Q: What does r²SCAN give for the (100) surface of MnFeNi2 (space group I-4m2) (5.3 Å film)?
A: The work function φ is 4.4 eV.

Task: estimate the PBE result for the Cd₂ZnSeTe₂ (010) surface (space group Imm2) (film 8.7 angstroms in thickness).
Answer: ionisation energy 5.1 eV

Q: What does r²SCAN give for Zn substituting for Al in Cu3Al (space group P21/m) (25% Zn)?
A: The density of states within about 0.4 eV of the Fermi energy is 0.259 states/eV per atom.

Q: What does r2SCAN+D4 give for the alpha-quartz silicon dioxide (0001) surface (film 9.1 angstroms in thickness)?
A: The CBM depth below vacuum is 4.3 eV.
Experiment gives SiO2 (phase not stated) an electron affinity of 0.9 eV.